First-principles data

oxygen vacancy (V_O) in amorphous indium gallium oxide with In:Ga = 1:1, mean over sites | HISS + transition-state theory with r2SCAN prefactors (remark: a learned potential made the glass; not checked against measurements) | log10 vacancy hopping rate [s⁻¹], lowest-Ea jump, charge +2, 100 °C 2.4
O interstitial in 5:1:3 (In:Ga:Zn) amorphous In-Ga-Zn oxide, mean over sites | HSE06 + transition-state theory with r2SCAN prefactors (remark: a learned potential made the glass; not checked against measurements; it may sooner change its charge at most sites; a lower hop is often missed) | log10 of the lowest-barrier hop rate per second, charge -2, spare oxide ion moving on, at 100 °C 0.5 | log10 of the lowest-barrier hop rate per second, charge -2, spare oxide ion moving on, at 250 °C 4.3 | log10 of the lowest-barrier hop rate per second, charge -2, spare oxide ion moving on, at 400 °C 6.4
interstitial O in amorphous Ga-Zn oxide (Ga:Zn = 2:1), mean over sites | HSE06 (relaxed in HSE06) + transition-state theory with r2SCAN prefactors (remark: a learned potential made the glass; not checked against measurements; a lower hop is often missed) | log10 of the lowest-barrier hop rate per second, charge -2, spare oxide ion moving on, at 100 °C 0.1 | log10 of the lowest-barrier hop rate per second, charge -2, spare oxide ion moving on, at 250 °C 3.8 | log10 of the lowest-barrier hop rate per second, charge -2, spare oxide ion moving on, at 400 °C 5.9
fluorine interstitial defect in a-In-Zn-O, In/Zn = 1/2, mean over sites | HSE06 (relaxed in HSE06) + transition-state theory with r2SCAN prefactors (remark: a learned potential made the glass; not checked against measurements; a lower hop is often missed; one hop doesn't show how mobile it is) | log10 Γ for the lowest-barrier hop of F to another site, Γ in s⁻¹, q = -1, 100 °C -0.2 | log10 Γ for the lowest-barrier hop of F to another site, Γ in s⁻¹, q = -1, 250 °C 3.6 | log10 Γ for the lowest-barrier hop of F to another site, Γ in s⁻¹, q = -1, 400 °C 5.6
an O vacancy holding one H in amorphous In-Hf oxide (In:Hf = 5:1), mean over sites | r2SCAN + transition-state theory (remark: a learned potential made the glass; not checked against measurements; in r2SCAN it would probably ionise first at some sites) | common logarithm of the jump frequency in s⁻¹, lowest-barrier step from H on a metal to a hydroxyl group, charge +1, 100 °C -2.4 | common logarithm of the jump frequency in s⁻¹, lowest-barrier step from H on a metal to a hydroxyl group, charge +1, 250 °C 1.9 | common logarithm of the jump frequency in s⁻¹, lowest-barrier step from H on a metal to a hydroxyl group, charge +1, 400 °C 4.4
an O vacancy in amorphous In-Ga oxide (In:Ga = 2:1), mean over sites | DD-PBE0 + transition-state theory with r2SCAN prefactors (remark: a learned potential made the glass; not checked against measurements; only 16 of 32 sites gave a value; in r2SCAN it would probably ionise first at most sites; a larger cell would probably lower r2SCAN's barrier at most sites; leaves out hops that are too fast for the theory, which lowers the mean) | log10 vacancy hopping rate [s⁻¹], lowest-Ea jump, charge 0, 400 °C -2.0